r2SCAN meta-GGA gives V2WGe6 (C222) a shear modulus of 119 GPa, a Young's modulus of 282 GPa, a Poisson ratio of 0.19, a density of 9.03 g/cm³, a hydrostatic bulk modulus of 149 GPa and a universal anisotropy index of 0.04.

r2SCAN+rVV10 gives BaBi3 (C2/m) an energy of formation of -0.59 eV/atom.

r2SCAN meta-GGA predicts that NaBa3Pu2O9 (Cm) has an energy above hull of 42 meV/atom, a cohesive energy of 5.56 eV/atom, a density of 7.34 g/cm³ and a formation energy with spin-orbit coupling of -3.002 eV/atom.

r2SCAN+rVV10 predicts that Ba6Si2I3Cl (C2/m) has an electrons per atom (filled shells, Cl 3p) of 5.8 and a band centre from the Fermi level (filled shells, Cl 3p) of -6.17 eV.

r2SCAN meta-GGA predicts that Ca2Cu4Zn3Ga (P-4m2) has a mean Bader charge (Ca) of 1.42 e, a mean Bader charge (Cu) of -0.52 e, a mean Bader charge (Zn) of -0.20 e and a mean Bader charge (Ga) of -0.17 e.

r2SCAN+rVV10 gives C5H4CoNO3P (P21/c) a nearest neighbours (H–C) of 1.08 Å, a nearest neighbours (N–C) of 1.34 Å, a nearest neighbours (C–C) of 1.39 Å, a nearest neighbours (P–O) of 1.52 Å and a nearest neighbours (Co–O) of 1.92 Å.

r2SCAN+U+rVV10 predicts that Cs3Pb2CuCl9 (C2/m) has an energy above hull of 20 meV/atom, a density of 4.26 g/cm³ and a formation energy with spin-orbit coupling of -1.597 eV/atom.

r2SCAN meta-GGA gives YNbSn (P4/nmm) a states at the Fermi level per eV per atom of its element (Y 4d) of 0.44, a states at the Fermi level per eV per atom of its element (Nb 4d) of 0.59, a states at the Fermi level per eV per atom of its element (Sn 5s) of 0.005 and a states at the Fermi level per eV per atom of its element (Sn 5p) of 0.12.